First-principles data

## InZrSeS [No. 160]
r2SCAN results
real dielectric function ε$_{1}$(633 nm): 9.4
dielectric loss factor ε″ at 633 nm wavelength: 4.1

## Sr$_{2}$PdSi$_{3}$ [No. 191]
r2SCAN results
real dielectric function ε$_{1}$(633 nm): 5.7
dielectric loss factor ε″ at 633 nm wavelength: 8.9

## TiCuSn [No. 139]
r2SCAN results
real dielectric function ε$_{1}$(633 nm): -0.51
dielectric loss factor ε″ at 633 nm wavelength: 19

## BaPt3P3 [Pm-3n]
r2SCAN results
real dielectric function ε$_{1}$(633 nm): -5.0
dielectric loss factor ε″ at 633 nm wavelength: 26

## Ba3Au2Zn2Sb4 [P-3m1]
r2SCAN+rVV10 results
real dielectric function ε$_{1}$(633 nm): 14
dielectric loss factor ε″ at 633 nm wavelength: 22

## trigonal Li2N2Pu [P-3m1]
r2SCAN results
real dielectric function ε$_{1}$(633 nm): 4.7
dielectric loss factor ε″ at 633 nm wavelength: 4.2

## Mn$_{3}$Co [No. 123]
r2SCAN results
real dielectric function ε$_{1}$(633 nm): 8.8
dielectric loss factor ε″ at 633 nm wavelength: 20

## Cu$_{2}$Ag [No. 139]
r2SCAN results
real dielectric function ε$_{1}$(633 nm): -13
dielectric loss factor ε″ at 633 nm wavelength: 6.2

## TiTaNiAu [P4mm]
r2SCAN results
real dielectric function ε$_{1}$(633 nm): 8.5
dielectric loss factor ε″ at 633 nm wavelength: 29

## RuIrO4 [Cmmm]
r2SCAN results
real dielectric function ε$_{1}$(633 nm): -1.7
dielectric loss factor ε″ at 633 nm wavelength: 6.2

## Mg$_{2}$AuIn$_{8}$ [No. 123]
r2SCAN results
real dielectric function ε$_{1}$(633 nm): -39
dielectric loss factor ε″ at 633 nm wavelength: 19

## Ca$_{2}$Rh$_{2}$Sn [No. 71]
r2SCAN results
real dielectric function ε$_{1}$(633 nm): 0.97
dielectric loss factor ε″ at 633 nm wavelength: 12